First-principles data

[r2SCAN meta-GGA] 4H-SiC, Cl_C–Ga_Si complex, 4H polytype, charge +2, on the C site with 4 Si at 1.89 Å and the Si site with 4 C at 1.89 to 1.90 Å, atom: C with 3 Si at 1.85 to 1.87 Å and 1 Ga at 1.93 Å, 1.9 Å from the defect: net Bader charge on C in the ground state = -2.50 e, Bader charge difference Δq of C (defective minus pristine crystal) = 0.27 e
[r2SCAN on r2SCAN+rVV10 geometries] hydroxylated (-111) surface of monoclinic HfO2 with 2.3 terminal and 2.3 bridging OH groups per nm², C atom (in C4H10Ga; bonded to 3 H and C; 1.4 Å above the adsorbate-free surface's top heavy atom) of the adsorbed product of the step O-H* + GaEt3 → O-GaEt2* + C2H6, coverage 0.76 per nm² (remark: the product may have lower forms): net Bader charge of the carbon atom in the ground state = 0.06 e, C Bader charge (core-hole state, incl. hole charge) = -1.05 e, adsorbate Bader electron gain in the core-hole state (overstates charge transfer) = 0.12